First-principles data

| compound | space group | theory | remark | result |
|---|---|---|---|---|
| SrCaNBr | P63mc, no. 186 | DFT (PBEsol) | - | formation enthalpy -1.47 eV atom⁻¹ |
| Ba2AlNbO6 | Fm-3m | DFT-LDA | - | hole effective mass (harmonic mean over directions) 1.149 m0; arithmetic mean of the Voigt and Reuss shear moduli 112.8 GPa; Young's modulus (Voigt–Reuss–Hill average) 281.9 GPa; elastic stiffness coefficient c11 298.8 GPa; elastic stiffness coefficient c12 131.5 GPa; elastic stiffness coefficient c44 137.8 GPa |
| Sr6SeSTe4 | C2/m, no. 12 | PET-MAD-S 1.6 (machine-learned potential) | - | formation enthalpy -2.18 eV atom⁻¹ |
| TbFe2B2 | I4/mmm, no. 139 | HSE12 | - | magnetic moment 1.70 μB/atom |
| Mg2CdO3 | Pmmm, no. 47 | DFT (r2SCAN) | - | theoretical density 5.350 g cm⁻³; mean nearest-neighbour distance 2.163 angstrom; unit-cell edge length a 3.098 angstrom; unit cell dimension b 4.442 angstrom; cell parameter along the c axis 9.429 angstrom; average distance from the Cd site to its 6 nearest neighbors 2.261 angstrom |
| Ba2CuZnO4 | P4/mmm, no. 123 | DFT (r2SCAN) | - | unit-cell edge length a 3.877 angstrom; cell parameter along the c axis 9.302 angstrom; theoretical density 5.552 g cm⁻³; mean nearest-neighbour distance 2.060 angstrom |
| K2Na2SSe | P4mm, no. 99 | DFT (r2SCAN) | - | E_onset (α = 10 μm⁻¹) 3.991 eV; optical reflectivity at a wavelength of 589 nm 11.24 %; n at 589 nm 2.009; 589 nm extinction coefficient 0.000; n at 193 nm 1.719; 193 nm extinction coefficient 1.397 |
| PdNiGaAl | P4mm, no. 99 | hybrid DFT (HSE06) | without LO-TO splitting | highest phonon wavenumber at q = 0 (without LO–TO splitting) 317 cm⁻¹ |
| Cd2Hg3S5 | R3m | hybrid DFT (HSE06) | - | calculated direct gap Eg,dir 0.911 eV |
| Al2Si | P4/nmm, no. 129 | DFT (PBEsol) | - | volume 16.2 Å³ per atom |
| La4Ru4Si3Ge | I4mm, no. 107 | DFT (PBEsol) | without LO-TO splitting | highest phonon wavenumber at q = 0 (without LO–TO splitting) 357 cm⁻¹ |
| hafnium nickel tin | P63/mmc, no. 194 | DFT-LDA | doubtful: it includes the strain energy of another functional's geometry | formation enthalpy -0.47 eV atom⁻¹ |